Q: What does DFT-PBEsol give for Ru-substituting Mn at the [001] symmetric tilt Σ5 (310) grain boundary in CsCl-type RuAl (0.84 nm² per solute atom) (remark: not checked against measurements)?
A: The minimum segregation energy over all sites, relative to a substitutional site in bulk RuAl (negative if bound) is -0.31 eV.